When the band of the umbrella of CH3 bonded to Si (3 modes per cell) at the reacting site after the step Si-H* + SiMe3Cl → Si-SiMe3* + HCl on Si(100)-(2×1):H with one H bonded to each Si of every dimer (1.2 nm² supercell) is calculated with r2SCAN+rVV10 (remark: not checked against measurements; this method's intensities are noisy on Si and Ge, and weak ones by twofold or more; the product may have lower forms), the per-cell infrared absorption intensity for light polarized normal to the surface is 4.1 km/mol.
When the band of the symmetric C-H stretch of CH3 bonded to Si (2 modes per cell) at the reacting site after the step O-H* + SiMe3Cl → O-SiMe2Cl* + CH4 on hydroxylated α-cristobalite SiO2(101) (single silanols, 4.9 OH/nm²) (1.6 nm² supercell) is calculated with PBEsol (remark: not checked against measurements; the product may have lower forms), the per-cell infrared absorption intensity for light polarized normal to the surface is 1.5 km/mol.